Simulation summary

DFT-r2SCAN predicts that Cs2CuBeF6 in R-3m, #166 (remark: the magnetic order is undecided) has a net magnetic moment μ of 0.00 Bohr magnetons per atom.
DFT-r2SCAN predicts that La2MnPdO6 in P2_1/c, #14 has a ρ of 7.09 g/cm^3 and a cohesion energy of 5.82 eV atom⁻¹.